Calculated properties

orthorhombic LiGaSeS (space group I2$_1$2$_1$2$_1$) / rev-vdW-DF2 / hole effective mass m$_h$* harmonically averaged over directions: 0.521 m_0 / largest normal-mode wavenumber at the simulation cell's Brillouin-zone center: 372.6 cm-1 / mixing energy relative to LiGaS$_2$ and LiGaSe$_2$ in the I$\bar{4}$2d structure: 4.474 meV/atom
monoclinic Ba$_2$SrPbTeS$_3$ (space group Pm) / r²SCAN (remark: doubtful) / hole effective mass m$_h$* harmonically averaged over directions: 0.689 m_0
tetragonal SnGe$_2$SiS$_8$ (space group P$\bar{4}$) / GGA-PBEsol (remark: doubtful) / hole effective mass m$_h$* harmonically averaged over directions: 0.621 m_0
LiNbRhIn (space group F-43m) / GGA-PBEsol / hole effective mass m$_h$* harmonically averaged over directions: 0.284 m_0 / G$_{VRH}$: 71.74 GPa / polycrystalline Young's modulus (Hill): 186.2 GPa / single-crystal elastic constant C11: 215.8 GPa / single-crystal elastic constant C12: 122.0 GPa
Ba2Ca2SbTe2Cl (space group I4/mmm) / r²SCAN / hole effective mass m$_h$* harmonically averaged over directions: 0.380 m_0
monoclinic K$_2$AlInO$_4$ (space group P2/m) / TASK (remark: doubtful) / hole effective mass m$_h$* harmonically averaged over directions: 1.534 m_0
trigonal Mg$_2$HgZnTe$_4$ (space group P3m1) / GGA-PBEsol / hole effective mass m$_h$* harmonically averaged over directions: 0.183 m_0 / G$_{VRH}$: 13.80 GPa / polycrystalline Young's modulus (Hill): 37.14 GPa / single-crystal elastic constant C11: 59.53 GPa / single-crystal elastic constant C12: 31.58 GPa
triclinic Sn$_4$SiGe$_3$Se$_{12}$ (space group P1) / r²SCAN+rVV10 / hole effective mass m$_h$* harmonically averaged over directions: 0.820 m_0 / largest normal-mode wavenumber at the simulation cell's Brillouin-zone center: 440.4 cm-1 / mixing energy relative to SnGeSe$_3$ and SnSiSe$_3$ in the P21/c structure: 0.527 meV/atom
triclinic CsRb$_3$TlBr$_5$ (space group P1) / r²SCAN (remark: doubtful) / hole effective mass m$_h$* harmonically averaged over directions: 1.433 m_0
orthorhombic Al$_3$NPAs (space group Imm2) / vdW-DF3-opt2 (remark: doubtful) / hole effective mass m$_h$* harmonically averaged over directions: 0.313 m_0
monoclinic MgThBr$_6$ (space group C2/m) / r²SCAN+D3(BJ) / hole effective mass m$_h$* harmonically averaged over directions: 1.560 m_0
hexagonal Rb$_2$Ga$_2$SiGe (space group P$\bar{6}$m2) / SCAN (remark: doubtful: the gap is so narrow that the bands may be inverted) / hole effective mass m$_h$* harmonically averaged over directions: 0.054 m_0